Relaxed structures from a DFT study of these cases:
- C on O's site with added H near the interface of amorphous Al2O3 on amorphous InGaZnO4
- C on O's site near the interface of amorphous Al2O3 on amorphous InGaZnO4

They can include metastable forms and reference structures, such as a clean host or a free molecule. Learned potentials proposed many of the starting structures, and made any amorphous part.

A periodic cell (Al52CGa20HIn20O157Zn20, charge +3), relaxed in r2SCAN:
271
Lattice="11 0 0 0 11 0 0 0 25.6374" pbc="T T T"
Ga 8.287 3.731 0.337
O 7.554 9.465 0.262
O 0.257 9.92 0.264
In 2.453 3.823 0.427
Zn 6.861 0.228 0.528
Zn 3.639 0.457 0.689
Ga 5.449 4.971 0.798
In 3.38 7.429 0.929
O 5.864 3.164 1.15
In 10.896 6.104 1.071
O 1.303 7.696 1.083
In 9.39 9.082 1.103
O 3.665 5.382 1.168
O 5.579 7.677 1.162
O 8.916 5.284 1.254
O 3.113 2.167 1.609
O 9.065 2.593 1.579
Zn 10.953 2.857 1.672
O 3.386 9.531 1.668
O 0.457 0.96 1.765
Zn 1.487 9.621 1.808
C 6.089 6.535 1.876
O 5.524 0.323 2.036
H 7.17 6.702 1.979
O 0.866 4.467 2.166
Ga 5.771 2.049 2.552
O 9.801 7.518 2.577
O 8.953 10.466 2.641
Ga 10.523 0.257 3.172
Zn 8.862 5.824 3.185
O 5.476 6.481 3.17
Ga 2.895 2.02 3.408
In 4.497 9.996 3.375
Zn 8.833 2.751 3.484
O 0.596 9.704 3.552
O 7.164 1.873 3.728
O 1.265 6.715 3.704
O 4.641 2.724 3.867
Ga 1.353 4.828 3.938
Ga 10.933 7.965 3.979
O 3.072 0.345 4.109
Zn 5.065 4.757 4.146
O 6.292 9.418 4.167
O 1.637 2.947 4.31
O 9.479 4.336 4.326
In 7.748 10.921 4.39
O 10.05 1.375 4.54
Zn 3.009 6.98 4.482
O 3.223 5.109 4.575
In 6.343 7.533 4.863
O 3.408 8.733 4.907
O 8.172 6.686 4.961
Zn 1.903 10.079 5
O 6.364 4.102 5.42
Ga 5.728 2.333 5.489
Zn 0.049 2.863 5.572
O 0.852 4.824 5.842
O 10.811 8.016 5.776
O 8.969 10.06 5.831
O 6.627 0.826 5.98
In 8.429 4.791 6.066
O 5.055 6.683 6.206
In 2.752 3.907 6.346
O 4.139 2.232 6.529
O 1.078 10.61 6.676
Zn 0.389 6.422 6.757
In 8.928 8.185 6.817
In 10.011 0.488 6.954
O 9.651 2.639 7.045
In 3.96 8.225 7.032
Zn 2.764 0.837 7.092
O 1.429 2.425 7.119
O 4.199 10.291 7.327
O 9.514 6.167 7.428
Zn 5.669 5.311 7.53
O 1.915 7.572 7.545
O 6.99 8.642 7.644
In 6.437 10.756 7.732
O 7.417 4.418 7.847
Ga 0.949 9.162 7.846
O 3.981 4.419 7.948
O 8.426 0.339 8.391
Ga 4.39 2.663 8.534
O 10.237 8.859 8.475
O 6.039 1.832 8.615
In 8.04 2.523 8.575
In 0.245 3.06 8.763
O 10.925 0.957 9.12
O 3.333 1.101 9.072
Zn 8.567 5.487 9.089
O 4.238 8.257 9.126
O 1.983 9.679 9.339
Ga 3.905 10.153 9.274
O 5.936 6.053 9.36
Zn 2.29 7.533 9.622
O 9.47 3.796 9.658
In 6.355 8.11 9.669
O 5.749 10.336 9.799
Zn 1.599 0.496 9.96
O 1.672 3.883 9.99
Ga 10.033 7.907 10.108
O 8.338 7.091 10.194
O 0.511 6.884 10.347
In 9.391 0.179 10.374
O 4.52 3.378 10.364
Ga 4.726 5.235 10.461
Zn 6.031 1.272 10.55
O 7.933 1.706 10.63
O 3.211 6.34 10.811
Ga 2.859 2.981 11.168
O 9.766 9.343 11.254
O 2.107 1.37 11.558
In 1.202 5.303 11.627
In 9.148 2.989 11.74
O 3.42 9.353 11.772
Zn 7.52 6.372 12.014
Ga 4.242 7.488 11.993
O 5.923 8.444 11.981
O 5.431 5.899 12.101
O 10.121 0.983 12.245
O 5.195 1.192 12.245
O 10.991 3.616 12.303
O 8.141 4.647 12.441
Zn 5.005 10.3 12.433
O 2.812 4.152 12.561
Ga 0.853 1.251 12.88
Ga 9.803 8.973 13.078
O 8.314 7.803 13.236
Ga 2.275 9.123 13.252
O 0.529 8.287 13.378
Zn 4.332 4.818 13.471
O 3.214 7.379 13.483
O 0.508 5.619 13.617
Ga 5.992 1.988 13.664
O 7.87 2.178 13.699
Ga 6.697 8.458 13.81
O 1.495 10.766 13.784
O 5.899 3.789 13.986
Al 0.011 3.992 14.102
Al 7.723 4.108 14.071
O 6.255 10.216 14.078
O 0.598 2.276 14.367
O 9.507 10.047 14.538
Al 0.608 7.002 14.618
In 9.342 1.151 14.856
O 9.371 3.827 14.883
O 7.422 5.632 15.033
O 3.068 9.27 15.063
O 5.692 7.642 15.226
O 4.095 5.711 15.307
Al 3.595 7.539 15.301
O 5.339 1.474 15.36
Al 1.881 10.482 15.535
O 10.175 7.301 15.588
O 3.022 3.388 15.729
O 1.938 6.783 15.711
Al 6.185 10.957 15.688
Al 5.786 5.757 15.83
O 0.654 4.25 15.945
Al 2.422 5.05 16.033
Al 8.618 6.543 16.03
Al 9.792 9.047 16.03
Al 1.338 2.508 16.065
O 7.833 0.348 16.236
O 2.196 1.003 16.269
O 8.139 8.31 16.301
O 0.436 9.73 16.325
Al 4.568 2.791 16.357
O 10.473 1.908 16.586
Al 9.747 3.61 16.704
O 5.699 4.151 16.751
O 5.5 9.786 16.799
Al 6.481 8.26 16.928
O 8.905 5.204 17.194
O 8.028 2.87 17.255
O 3.91 7.69 17.263
O 6.624 6.433 17.366
Al 7.225 4.392 17.618
O 2.705 10.214 17.729
Al 7.874 1.209 17.784
O 2.467 5.217 17.807
Al 4.144 9.334 17.828
O 4.252 1.978 17.881
O 1.512 2.613 18.031
Al 0.958 9.635 18.037
Al 2.601 1.085 18.111
Al 2.671 6.89 18.29
O 10.306 3.576 18.507
O 1.329 7.992 18.517
O 10.148 9.147 18.513
O 6.441 0.599 18.623
Al 10.845 1.825 18.63
Al 1.153 4.321 18.68
O 6.707 8.544 18.707
O 0.822 0.234 18.83
O 9.268 0.876 18.801
O 0.131 5.783 18.955
Al 7.183 6.836 19.141
Al 9.439 5.104 19.199
Al 10.671 7.495 19.248
O 7.428 4.805 19.331
O 8.924 6.887 19.295
Al 5.069 1.593 19.432
O 4.525 9.39 19.63
Al 9.449 10.335 19.637
Al 6.346 10.044 19.734
O 3.298 0.968 19.868
O 3.407 6.766 19.904
O 5.914 6.452 20.344
O 0.433 1.948 20.443
O 5.916 2.888 20.44
O 1.923 4.233 20.356
O 7.949 10.165 20.476
Al 0.941 0.225 20.711
Al 4.795 7.812 20.701
O 5.542 0.418 20.849
Al 6.132 4.699 20.775
O 9.698 4.777 20.935
O 2.065 9.779 20.872
Al 3.727 10.559 20.888
O 0.043 7.556 20.99
Al 2.906 5.538 21.066
O 10.4 10.409 21.083
Al 1.284 3.014 21.486
O 6.118 8.81 21.536
Al 6.573 1.719 21.767
O 4.359 4.73 21.761
Al 10.965 5.853 21.776
Al 1.611 8.191 21.764
O 3.59 8.095 22.035
O 1.724 6.293 22.138
Al 7.555 9.636 22.103
O 8.227 2.409 22.248
O 7.141 4.949 22.307
Al 8.835 4.247 22.389
O 0.978 0.492 22.544
O 2.664 2.491 22.571
O 0.341 3.963 22.607
O 3.829 10.915 22.706
Al 4.117 3.42 22.927
Al 10.562 10.272 22.858
O 6.985 0.144 22.965
O 8.991 9.088 22.997
O 5.574 2.429 23.074
O 9.711 5.974 23.093
Al 2.456 0.843 23.32
O 0.691 8.881 23.262
Al 5.333 10.839 23.634
Al 4.121 7.968 23.667
Al 8.681 1.721 23.843
Al 6.572 5.779 23.761
Al 9.209 7.494 23.782
O 9.987 0.545 24.192
O 5.086 6.593 24.193
O 9.28 3.546 24.25
Al 0.059 3.903 24.298
O 5.309 9.185 24.304
O 7.557 7.146 24.37
O 4.113 3.558 24.716
O 2.736 8.113 24.708
Al 5.742 2.595 24.923
O 2.177 0.498 25.002
O 6.691 4.478 24.992
Al 0.951 8.427 24.977
O 5.151 0.829 25.096
O 7.484 1.903 25.158
O 0.946 5.131 25.164
O 10.203 7.681 25.244
O 0.61 2.571 25.346
Al 6.454 8.239 25.264
Al 0.453 0.732 25.512

A periodic cell (Al52CGa20HIn20O157Zn20, charge +1), relaxed in r2SCAN:
271
Lattice="11 0 0 0 11 0 0 0 25.6374" pbc="T T T"
C 5.426 6.86 0.134
O 0.239 9.929 0.206
Ga 8.226 3.602 0.275
O 7.577 9.463 0.291
In 2.52 3.813 0.381
Zn 6.856 0.23 0.65
Zn 3.621 0.538 0.689
Ga 6.222 5.346 1.127
O 8.19 5.285 1.138
In 3.587 7.545 1.078
O 1.436 7.813 1.118
In 9.421 9.078 1.107
O 5.949 3.33 1.167
In 0.12 6.225 1.277
O 3.079 2.211 1.637
O 9.107 2.674 1.596
O 3.308 5.342 1.584
O 3.357 9.82 1.582
O 0.427 0.922 1.716
Zn 0.006 2.826 1.65
Zn 1.488 9.752 1.815
O 5.633 0.387 2.174
O 0.568 4.484 2.34
H 3.151 5.162 2.521
O 9.701 7.44 2.525
Ga 5.821 2.162 2.556
O 8.851 10.495 2.613
O 6.338 5.689 3.032
Zn 8.436 5.8 3.049
Ga 10.421 0.295 3.125
O 4.388 7.769 3.091
Ga 2.894 2.036 3.446
In 4.382 9.946 3.432
Zn 8.854 2.869 3.505
O 0.448 9.706 3.501
O 1.118 6.723 3.658
O 7.162 2.013 3.822
O 4.631 2.721 3.889
Ga 10.79 7.961 3.982
O 2.953 0.356 4.133
Zn 5.032 4.744 4.13
Ga 1.188 4.866 4.052
O 9.297 4.547 4.295
Zn 2.944 7.139 4.27
O 10.062 1.498 4.432
O 1.653 2.991 4.367
In 6.1 7.438 4.374
O 6.171 9.512 4.396
In 7.637 10.98 4.407
O 3.165 5.184 4.509
Zn 1.68 10.15 5.01
O 7.988 6.958 5.085
O 3.054 8.823 5.167
Ga 5.735 2.375 5.52
Zn 0.092 2.717 5.645
O 6.204 4.176 5.601
O 10.73 8.063 5.774
O 8.935 10.154 5.825
O 0.782 4.832 5.916
In 8.274 5.015 6.014
O 6.697 0.944 6.093
O 5.087 6.779 6.121
In 2.749 3.961 6.307
O 4.119 2.257 6.536
In 8.763 8.234 6.717
Zn 0.316 6.473 6.777
O 0.992 10.669 6.759
In 3.949 8.254 6.981
In 9.94 0.394 7.141
Zn 2.767 0.84 7.08
O 9.71 2.52 7.122
O 1.468 2.452 7.152
Zn 5.631 5.342 7.406
O 9.447 6.258 7.431
O 4.219 10.348 7.379
O 1.84 7.551 7.608
O 7.436 4.447 7.846
O 7.006 8.778 7.812
Ga 0.915 9.153 7.841
In 6.377 10.814 7.794
O 3.94 4.463 7.957
O 8.352 0.359 8.538
Ga 4.337 2.692 8.504
O 10.182 8.931 8.46
O 6.008 1.893 8.648
In 8.025 2.558 8.553
In 0.232 3.06 8.759
O 3.283 1.149 9.087
Zn 8.552 5.53 9.062
O 4.212 8.278 9.102
O 10.86 0.995 9.284
O 5.899 6.066 9.292
O 1.958 9.695 9.343
Ga 3.864 10.171 9.282
Zn 2.257 7.542 9.599
O 9.46 3.837 9.652
In 6.314 8.111 9.668
Zn 1.575 0.498 9.965
O 1.646 3.9 9.998
O 5.634 10.414 9.952
Ga 9.987 7.962 10.071
O 8.314 7.104 10.219
O 4.491 3.388 10.36
Ga 4.684 5.25 10.377
O 0.462 6.938 10.379
In 9.309 0.234 10.509
Zn 5.954 1.428 10.572
O 7.889 1.789 10.701
O 3.175 6.353 10.795
Ga 2.829 2.986 11.164
O 9.75 9.373 11.288
O 2.076 1.375 11.573
In 1.198 5.339 11.607
In 9.145 3.087 11.706
O 3.418 9.329 11.781
O 5.406 5.894 12.041
Zn 7.488 6.384 11.981
Ga 4.224 7.482 11.977
O 5.929 8.421 11.977
Zn 5.078 10.31 12.249
O 5.143 1.23 12.277
O 10.971 3.672 12.289
O 10.066 1.024 12.455
O 8.101 4.674 12.465
O 2.801 4.168 12.55
Ga 0.873 1.245 12.926
Ga 9.813 8.927 13.09
O 8.314 7.777 13.252
Ga 2.303 9.123 13.266
Zn 4.326 4.841 13.435
O 0.555 8.282 13.395
O 3.236 7.36 13.497
O 0.585 5.62 13.642
Ga 5.943 2.017 13.685
O 7.809 2.205 13.752
Ga 6.696 8.461 13.795
O 1.506 10.755 13.818
O 5.869 3.821 14.026
O 6.279 10.219 14.044
Al 0.054 4.004 14.087
Al 7.723 4.093 14.085
O 0.788 2.38 14.331
Al 0.654 7.003 14.636
O 9.522 10.001 14.552
In 9.316 1.114 14.773
O 9.412 3.827 14.852
O 7.444 5.604 15.06
O 3.095 9.257 15.072
O 5.718 7.628 15.224
O 4.113 5.705 15.322
Al 3.629 7.528 15.307
O 5.337 1.462 15.38
O 10.208 7.279 15.592
Al 1.913 10.464 15.56
O 1.969 6.788 15.747
Al 6.198 10.942 15.657
O 3.051 3.39 15.765
Al 5.805 5.727 15.833
O 0.67 4.254 15.998
Al 2.447 5.048 16.048
Al 8.651 6.519 16.028
Al 9.82 9.022 16.038
Al 1.377 2.506 16.053
O 7.843 0.325 16.212
O 2.226 0.993 16.277
O 8.175 8.28 16.314
O 0.465 9.7 16.334
Al 4.59 2.783 16.377
O 10.505 1.884 16.5
Al 9.794 3.589 16.672
O 5.722 4.133 16.779
O 5.529 9.772 16.784
Al 6.512 8.243 16.919
O 8.061 2.843 17.229
O 8.937 5.179 17.188
O 3.954 7.679 17.274
O 6.648 6.418 17.37
Al 7.272 4.366 17.605
O 2.732 10.186 17.712
Al 7.903 1.181 17.758
O 2.513 5.204 17.823
Al 4.184 9.326 17.827
O 4.273 1.956 17.892
O 1.533 2.588 18.037
Al 0.987 9.602 18.041
Al 2.627 1.06 18.112
Al 2.713 6.879 18.295
O 10.324 3.534 18.494
O 1.364 7.966 18.529
O 10.179 9.11 18.516
O 6.481 0.574 18.626
Al 10.882 1.802 18.637
Al 1.175 4.307 18.657
O 6.763 8.537 18.693
O 0.862 0.207 18.828
O 9.314 0.843 18.758
O 0.141 5.755 18.908
Al 7.22 6.827 19.129
Al 9.468 5.064 19.212
O 7.478 4.766 19.32
O 8.955 6.853 19.328
Al 10.706 7.457 19.261
Al 5.102 1.553 19.426
O 4.558 9.371 19.62
Al 9.492 10.317 19.628
Al 6.395 10 19.764
O 3.325 0.921 19.865
O 3.435 6.76 19.913
O 1.928 4.243 20.349
O 5.935 6.424 20.301
O 0.463 1.92 20.445
O 5.934 2.865 20.417
O 8.004 10.2 20.487
Al 0.998 0.19 20.708
Al 6.171 4.675 20.738
Al 4.839 7.794 20.691
O 5.573 0.394 20.851
O 9.78 4.71 20.946
O 2.121 9.733 20.886
Al 3.776 10.529 20.907
O 0.111 7.481 20.993
Al 2.954 5.52 21.068
O 10.463 10.362 21.058
O 6.208 8.805 21.427
Al 1.313 3.002 21.476
Al 6.597 1.708 21.745
O 4.405 4.702 21.745
Al 0.058 5.779 21.805
Al 1.661 8.152 21.793
O 3.688 8.066 22.058
Al 7.605 9.629 22.109
O 8.235 2.397 22.207
O 7.193 4.952 22.222
O 1.807 6.279 22.168
Al 8.852 4.207 22.382
O 1.021 0.447 22.524
O 2.709 2.437 22.481
O 0.478 3.984 22.65
O 3.877 10.906 22.722
Al 10.602 10.247 22.847
Al 4.139 3.368 22.887
O 7.069 0.167 22.962
O 9.057 9.092 22.988
O 5.565 2.337 23.064
O 9.817 5.922 23.111
Al 2.488 0.831 23.299
O 0.698 8.83 23.261
Al 6.641 5.717 23.729
Al 4.161 8.046 23.719
Al 5.392 10.946 23.662
Al 8.65 1.656 23.8
Al 9.335 7.473 23.75
O 10.007 0.544 24.134
O 7.616 7.169 24.096
O 9.31 3.502 24.189
O 5.086 6.531 24.213
O 5.462 9.221 24.158
Al 0.054 3.95 24.326
O 4.064 3.532 24.651
O 2.78 8.194 24.712
O 6.736 4.32 24.769
O 2.169 0.547 24.968
Al 5.745 2.714 24.961
Al 1.029 8.447 25.006
Al 6.617 8.257 25.128
O 5.178 0.883 25.156
O 7.513 1.857 25.173
O 0.619 2.587 25.333
O 0.923 5.135 25.289
O 10.257 7.63 25.282
Al 0.446 0.742 25.463

A periodic cell (Al52CGa20HIn20O157Zn20, charge +2, net moment 1 μB), relaxed in r2SCAN:
271
Lattice="11 0 0 0 11 0 0 0 25.6374" pbc="T T T"
C 5.397 6.775 0.038
O 0.244 9.928 0.226
Ga 8.341 3.698 0.269
In 2.444 3.781 0.42
O 7.545 9.458 0.351
Zn 6.887 0.267 0.66
Zn 3.635 0.528 0.704
O 8.924 5.317 1.036
In 10.917 6.113 1.138
In 3.445 7.624 1.131
O 1.327 7.728 1.117
In 9.418 9.074 1.14
O 5.832 3.262 1.196
Ga 5.616 5.159 1.197
O 3.615 5.28 1.549
O 3.083 2.195 1.644
O 9.038 2.639 1.614
O 3.314 9.78 1.589
O 0.409 0.935 1.735
Zn 10.929 2.842 1.695
Zn 1.439 9.769 1.827
O 5.564 0.337 2.125
O 0.845 4.441 2.189
H 3.385 5.169 2.495
Ga 5.783 2.084 2.583
O 9.678 7.473 2.553
O 8.85 10.512 2.61
O 6.374 5.582 2.897
Zn 8.461 5.753 2.927
O 4.412 7.689 3.007
Ga 10.423 0.288 3.155
Ga 2.88 2.004 3.449
In 4.379 9.909 3.442
Zn 8.81 2.823 3.539
O 0.45 9.696 3.514
O 1.163 6.7 3.675
O 7.146 1.923 3.806
O 4.623 2.674 3.913
Ga 1.256 4.84 3.98
Ga 10.814 7.922 3.965
O 2.94 0.315 4.102
O 9.311 4.528 4.229
Zn 5.11 4.69 4.197
Zn 2.985 7.091 4.303
In 6.135 7.38 4.331
O 6.194 9.44 4.315
O 1.649 2.966 4.362
O 3.228 5.137 4.413
In 7.653 10.914 4.422
O 10.057 1.491 4.456
Zn 1.698 10.099 5.022
O 7.985 6.907 5.086
O 3.133 8.807 5.114
Ga 5.726 2.308 5.54
O 6.28 4.092 5.59
Zn 0.093 2.73 5.651
O 10.749 8.046 5.758
O 8.961 10.128 5.833
O 0.827 4.83 5.859
In 8.342 4.979 5.999
O 6.663 0.854 6.072
O 5.072 6.722 6.056
In 2.754 3.931 6.286
O 4.109 2.223 6.535
Zn 0.363 6.463 6.742
In 8.789 8.204 6.719
O 1.013 10.65 6.753
In 3.997 8.235 6.974
In 9.956 0.393 7.142
Zn 2.756 0.82 7.102
O 9.703 2.528 7.114
O 1.462 2.449 7.154
Zn 5.663 5.33 7.413
O 9.498 6.227 7.409
O 4.217 10.322 7.376
O 1.879 7.554 7.578
O 7.464 4.462 7.832
O 7.008 8.74 7.794
Ga 0.932 9.14 7.85
In 6.389 10.789 7.818
O 3.962 4.449 7.908
O 8.362 0.356 8.529
Ga 4.34 2.686 8.502
O 10.197 8.91 8.453
O 6.017 1.893 8.628
In 8.03 2.564 8.561
In 0.241 3.054 8.772
O 3.293 1.136 9.086
Zn 8.592 5.529 9.054
O 4.232 8.258 9.095
O 10.873 0.98 9.264
O 5.904 6.053 9.29
O 1.968 9.68 9.35
Ga 3.871 10.149 9.285
Zn 2.276 7.514 9.582
O 9.471 3.831 9.657
In 6.333 8.095 9.675
O 5.649 10.405 9.934
Zn 1.585 0.485 9.972
O 1.658 3.904 9.997
Ga 10.006 7.958 10.077
O 8.332 7.096 10.213
O 4.494 3.39 10.346
Ga 4.704 5.249 10.399
O 0.479 6.928 10.366
In 9.316 0.234 10.502
Zn 5.96 1.419 10.562
O 7.891 1.79 10.689
O 3.19 6.35 10.8
Ga 2.837 2.988 11.163
O 9.756 9.371 11.283
O 2.076 1.381 11.569
In 1.203 5.335 11.612
In 9.144 3.079 11.718
O 3.426 9.339 11.776
Zn 7.509 6.388 11.991
Ga 4.23 7.489 11.979
O 5.935 8.428 11.976
O 5.419 5.9 12.053
O 5.153 1.234 12.27
O 10.977 3.665 12.296
Zn 5.076 10.315 12.274
O 10.064 1.026 12.431
O 8.111 4.676 12.472
O 2.809 4.167 12.552
Ga 0.864 1.26 12.916
Ga 9.814 8.941 13.091
O 8.317 7.786 13.256
Ga 2.301 9.13 13.258
Zn 4.328 4.845 13.444
O 0.553 8.288 13.392
O 3.237 7.374 13.496
O 0.582 5.623 13.642
Ga 5.947 2.021 13.683
O 7.815 2.208 13.752
Ga 6.697 8.465 13.8
O 1.498 10.763 13.802
O 5.871 3.824 14.027
Al 0.047 4.008 14.095
Al 7.721 4.1 14.092
O 6.274 10.222 14.051
O 0.749 2.365 14.345
Al 0.648 7.01 14.634
O 9.518 10.014 14.555
In 9.318 1.125 14.788
O 9.405 3.836 14.865
O 7.439 5.611 15.07
O 3.085 9.269 15.074
O 5.715 7.637 15.231
O 4.106 5.714 15.322
Al 3.622 7.541 15.308
O 5.333 1.469 15.379
Al 1.895 10.477 15.542
O 10.204 7.289 15.593
O 1.963 6.798 15.747
Al 6.194 10.95 15.662
O 3.042 3.395 15.763
Al 5.797 5.738 15.838
O 0.665 4.26 15.996
Al 2.441 5.056 16.047
Al 8.65 6.529 16.031
Al 9.815 9.031 16.04
Al 1.371 2.511 16.059
O 7.837 0.338 16.223
O 2.215 0.995 16.281
O 8.17 8.287 16.327
O 0.461 9.71 16.337
Al 4.584 2.789 16.375
O 10.496 1.893 16.526
Al 9.787 3.6 16.68
O 5.712 4.142 16.78
O 5.529 9.784 16.796
Al 6.504 8.25 16.926
O 8.053 2.861 17.243
O 8.934 5.194 17.203
O 3.945 7.694 17.277
O 6.633 6.424 17.383
Al 7.256 4.383 17.613
O 2.73 10.203 17.743
Al 7.894 1.198 17.766
O 2.503 5.217 17.824
Al 4.178 9.339 17.832
O 4.265 1.966 17.895
O 1.53 2.596 18.04
Al 0.984 9.615 18.043
Al 2.62 1.071 18.114
Al 2.706 6.892 18.295
O 10.327 3.554 18.498
O 1.356 7.979 18.544
O 10.173 9.126 18.521
O 6.469 0.596 18.641
Al 10.873 1.814 18.629
Al 1.177 4.314 18.666
O 6.739 8.542 18.709
O 0.845 0.216 18.837
O 9.301 0.862 18.775
O 0.15 5.767 18.957
Al 7.21 6.832 19.137
Al 9.463 5.08 19.2
O 7.455 4.783 19.331
O 8.947 6.866 19.317
Al 10.692 7.476 19.263
Al 5.087 1.579 19.434
O 4.554 9.392 19.637
Al 9.489 10.333 19.632
Al 6.383 10.028 19.754
O 3.313 0.95 19.881
O 3.446 6.771 19.911
O 1.962 4.233 20.345
O 5.948 6.445 20.347
O 0.461 1.935 20.448
O 5.91 2.89 20.439
O 7.992 10.198 20.481
Al 0.984 0.208 20.711
Al 4.836 7.811 20.698
Al 6.162 4.692 20.758
O 5.564 0.419 20.869
O 9.742 4.731 20.936
O 2.111 9.749 20.893
Al 3.763 10.552 20.907
O 0.062 7.524 21.006
Al 2.948 5.534 21.064
O 10.448 10.381 21.076
Al 1.327 3.01 21.472
O 6.179 8.826 21.481
Al 6.575 1.735 21.756
O 4.395 4.74 21.788
Al 0.016 5.805 21.784
Al 1.628 8.167 21.773
O 1.771 6.294 22.135
O 3.663 8.058 22.067
Al 7.599 9.651 22.1
O 8.229 2.38 22.207
O 7.182 4.916 22.274
Al 8.863 4.176 22.368
O 1.015 0.468 22.535
O 2.704 2.469 22.536
O 0.439 3.988 22.609
O 3.862 10.909 22.733
Al 4.131 3.413 22.939
Al 10.604 10.258 22.859
O 7.053 0.167 22.986
O 9.035 9.094 22.99
O 5.578 2.401 23.097
O 9.777 5.94 23.105
Al 2.479 0.846 23.318
O 0.733 8.852 23.278
Al 9.292 7.484 23.744
Al 4.129 8.065 23.709
Al 5.379 10.943 23.662
Al 8.638 1.648 23.809
Al 6.692 5.678 23.775
O 9.994 0.533 24.153
O 9.318 3.494 24.164
O 7.571 7.175 24.176
O 5.407 9.219 24.203
Al 0.073 3.938 24.292
O 5.08 6.508 24.268
O 4.089 3.598 24.71
O 2.789 8.127 24.78
O 6.785 4.377 24.936
O 2.165 0.558 24.991
Al 5.763 2.692 24.986
Al 0.979 8.421 25.021
O 5.171 0.882 25.146
O 7.508 1.879 25.184
O 0.988 5.138 25.195
O 10.22 7.68 25.244
Al 6.585 8.311 25.152
O 0.581 2.591 25.348
Al 0.435 0.748 25.484
